DFT results

When intermetallic Ba₂Rh₂Sn [Immm, #71] is calculated with r2SCAN+rVV10, the mass density is 7.57 g cm⁻³, the decomposition energy ΔE_d (compound minus competing phases) is 57 meV per atom, the cohesive energy is 4.37 eV/atom and the DOS at E_F is 0.94 per eV per atom.